DFT results

compound & space group & theory & elastic Debye temperature [K] \\
\hline
SrPtTeO$_6$ & P312 & GGA-PBEsol & 363.0 \\
Sc$_2$CoSiGe & C2/m & SevenNet-0 (machine-learned potential) & 356.3 \\
Ag$_2$ZnBr$_4$ & P$\bar{4}$2m & BLYP & 107.5 \\
KNa$_2$Au$_3$AsP & R3m & r²SCAN & 163.8 \\
LuScCF$_2$ & C2/m & r²SCAN & 458.4 \\
Ta2Nb & P-3m1 & GGA-PBEsol & 267.4 \\
SnSi3Se8 & C2 & MACE-MPA-0 (machine-learned potential) & 186.5 \\
La$_2$PbO$_5$ & Pbam & GGA-PBEsol & 371.6 \\